Computed values

Crystal  Space group  System  Theory  Result
diindium selenide (In2Se)  No. 194  -  r²SCAN+rVV10  formation energy -0.4 eV per atom
Mg1 O2 Zn1  No. 141  gap: G0W0, wavelength: 589, thickness: 500  r²SCAN with independent particles and G0W0's gap, at long wavelengths  long-wave refractive index by independent particles 1.84; long-wave birefringence by independent particles 0.023
Cr4 Mn4 Mo4 Si23  No. 5  -  DFT-r2SCAN  bulk modulus 213 GPa
As1 Bi1 O3  No. 14  -  r²SCAN+rVV10  volume 15 Å³ per atom
Ba1 O16 Ta6  No. 38  -  DFT-HSE06  formation energy -3.0 eV per atom
AcGe2  P6/mmm  (10-10) surface  r²SCAN+rVV10  surface energy 0.8 J/m²
Fe2 Mn3 Ni2 Ru1 Zr4  No. 38  -  DFT-r2SCAN  bulk modulus 132 GPa
Sc2AsP  Fd-3m  (100) surface  BEEF-vdW, on RPBE's structures  adsorption energy of O by BEEF-vdW -0.12 eV